Computed values

HSE06-D3(BJ)//r2SCAN+rVV10 run on chlorinated m-HfO2(-111) with 9.2 Cl/nm², reaction Hf* + 4 Cl* + 3 iPrOH(g) → Hf vacancy + HfCl(OiPr)3(g) + 3 HCl(g) at a top Hf atom (originally bonded to 4 O and 3 Cl), surface area of 1.31 nm² per cell (remark: r2SCAN+rVV10 missed its lab check on which materials etch; includes the strain of a crowded layer; may include a rearrangement of the surface) finished: overall reaction energy per atom removed = 2.43 eV
r2SCAN+rVV10 run on InF3 (01-12), reaction In* + 3 F* + 2 CF3COOH(g) → In vacancy + InF(CF3COO)2(g) + 2 HF(g) at a top In atom (originally bonded to 6 F), surface area of 1.17 nm² per cell (remark: this method missed its lab check on which materials etch) finished: overall reaction energy per atom removed = 4.09 eV
RPBE//r2SCAN+rVV10 run on GaF3(s) in R-3c, etch reaction GaF3(s) + 3 Htfac(g) → Ga(tfac)3(g) + 3 HF(g) (tfac = trifluoroacetylacetonate) (remark: only r2SCAN+rVV10 has a lab check's verdict) finished: overall reaction energy per atom removed = 0.96 eV
rev-vdW-DF2//r2SCAN+rVV10 run on CuCl(s) in F-43m, etch reaction CuCl(s) + CH4(g) → Cu(CH3)(g) + HCl(g) (remark: only r2SCAN+rVV10 has a lab check's verdict) finished: overall reaction energy per atom removed = 3.44 eV
rev-vdW-DF2//r2SCAN+rVV10 run on MnCl2 (10-14), reaction Mn* + 2 Cl* + 2 HNMe2(g) → Mn vacancy + Mn(NMe2)2(g) + 2 HCl(g) at a top Mn atom (originally bonded to 5 Cl), surface area of 1.58 nm² per cell (remark: r2SCAN+rVV10 missed its lab check on which materials etch) finished: overall reaction energy per atom removed = 4.69 eV
rev-vdW-DF2//r2SCAN+rVV10 run on bulk PdCl2 in Pnnm, etch reaction PdCl2(s) + 2 CH3OH(g) → Pd(OCH3)2(g) + 2 HCl(g) (remark: only r2SCAN+rVV10 has a lab check's verdict) finished: overall reaction energy per atom removed = 3.80 eV
HSE06-D3(BJ)//r2SCAN+rVV10 run on (11-20) surface of α-AlF3, reaction Al* + 3 F* + 2 Ga(NMe2)3(g) → Al vacancy + AlF(NMe2)2(g) + 2 GaF(NMe2)2(g) at a top Al atom (originally bonded to 5 F), surface area of 1.39 nm² per cell (remark: r2SCAN+rVV10 missed its lab check on which materials etch) finished: overall reaction energy per atom removed = 4.42 eV
rev-vdW-DF2//r2SCAN+rVV10 run on β-ZrF4(100) with one added ZrF4 unit, reaction Zr* + 4 F* + 3 CH3COOH(g) → ZrF(CH3COO)3(g) + 3 HF(g) at the added Zr atom (originally bonded to 6 F), 1.54 nm² cell (remark: r2SCAN+rVV10 missed its lab check on which materials etch) finished: overall reaction energy per atom removed = 1.76 eV